First-principles data

DFT-r2SCAN run on Au2SnSb [P63/mmc] finished: magnetization M = 0.0 μB per atom
DFT-HSE06 run on Mg6S5Se [C2/m] finished: magnetization M = 0.0 μB per atom
r²SCANh run on Al2Ga4P4S3 [Cmc21] finished: magnetization M = 0.0 μB per atom
DFT-r2SCAN run on Pt2Sn2TaY [I-42d] finished: magnetization M = 0.0 μB per atom
DFT-r2SCAN run on O12VW6 [R3] finished: magnetization M = 0.2 μB per atom
DFT-r2SCAN run on AlIr2Sc [Fm-3m] finished: magnetization M = 0.0 μB per atom
DFT-PBEsol run on Ga4Si [I4/m] finished: magnetization M = 0.0 μB per atom
r²SCAN+rVV10 run on Ge3Se6Ti [R3] finished: magnetization M = 0.0 μB per atom
DFT-r2SCAN run on Mn3CoB4 [Pm] finished: magnetization M = 0.8 μB per atom
r²SCAN+rVV10 run on GeNiS [Pbca] finished: magnetization M = 0.0 μB per atom
DFT-r2SCAN run on Be2Zn7As6 [P-1] finished: magnetization M = 0.0 μB per atom
r²SCANh run on GaAl2Si4As3 [R3m] finished: magnetization M = 0.0 μB per atom
r²SCAN+rVV10 run on BiSbTe3 [R3m] finished: magnetization M = 0.0 μB per atom
rev-vdW-DF2 run on GeICl [Pnma] finished: magnetization M = 0.0 μB per atom
DFT-r2SCAN run on B6NiSc4 [Cmmm] finished: magnetization M = 0.0 μB per atom
revTPSS run on CdNb12Sb3 [Fm-3] finished: magnetization M = 0.0 μB per atom
DFT-r2SCAN run on C4NTi4V [I4/m] finished: magnetization M = 0.0 μB per atom
r²SCAN+rVV10 run on AsInTeZn [R3m] finished: magnetization M = 0.0 μB per atom
DFT-HSE06 run on Al3CsGeSb2 [P42/mmc] finished: magnetization M = 0.0 μB per atom
DFT-HSE06 run on CdCu2Se3SiTe [Cm] finished: magnetization M = 0.0 μB per atom
DFT-r2SCAN run on Al2O6Te [Pbcn] finished: magnetization M = 0.0 μB per atom
DFT-r2SCAN run on Br20FGeNb9O9 [Cm] finished: magnetization M = 0.0 μB per atom
DFT-r2SCAN run on Ge3N5Nb [P-3m1] (remark: the magnetic order is undecided) finished: magnetization M = 0.1 μB per atom
DFT-r2SCAN run on AsB2O8V [P-4] finished: magnetization M = 0.0 μB per atom